First-principles data

SrS3 (Aea2), (001) surface by r2SCAN+rVV10 (remark: may be polar) → surface energy per unit area 0.63 J/m^2
Fe$_{3}$Ir$_{5}$ (No. 65), (110) face by r2SCAN → surface energy per unit area 2.59 J/m^2
SbS (No. 164), (0001) face by r2SCAN+rVV10 → surface energy per unit area 0.15 J/m^2
Mg$_{3}$NiO$_{4}$ (No. 221), (100) face by r2SCAN → surface energy per unit area 1.12 J/m^2
Sr2MnSbO6 (I4/m), (100) surface by r2SCAN → surface energy per unit area 1.28 J/m^2
YPd$_{5}$Al$_{2}$ (No. 139), (116) face by r2SCAN+rVV10 → surface energy per unit area 1.92 J/m^2
Bi$_{3}$InSe$_{6}$ (No. 160), (11$\bar{2}$0) face by r2SCAN+rVV10 → surface energy per unit area 0.58 J/m^2
ZnAl$_{2}$GeN$_{4}$ (No. 121), (103) face by r2SCAN+rVV10 → surface energy per unit area 2.87 J/m^2
Ba3ThSe7 (Imm2), (100) surface by r2SCAN+rVV10 → surface energy per unit area 0.50 J/m^2
Pd$_{13}$Te$_{3}$ (No. 227), (100) face by r2SCAN (remark: perhaps lowered by a distortion) → surface energy per unit area 1.19 J/m^2
Mn$_{2}$Pd$_{3}$ (No. 139), (110) face by r2SCAN → surface energy per unit area 1.67 J/m^2
Bi4O4Se3 (Amm2), (113) surface by r2SCAN+rVV10 → surface energy per unit area 0.58 J/m^2
Sc9Cd3O2 (P-3m1), (02-21) surface by r2SCAN → surface energy per unit area 1.26 J/m^2
Cu2Ta4O11 (C2/c), (111) surface by r2SCAN → surface energy per unit area 1.18 J/m^2
Hf2Zn (I4/mmm), (105) surface by r2SCAN+rVV10 → surface energy per unit area 2.22 J/m^2
normal spinel MgAl$_{2}$O$_{4}$, (100) face, another termination by r2SCAN → surface energy per unit area 1.69 J/m^2 [measured: MgAl2O4 (spinel, Fd-3m): mean surface energy = 1.8 J/m² (surface enthalpy, average over faces, derived indirectly, oxide melt solution calorimetry)]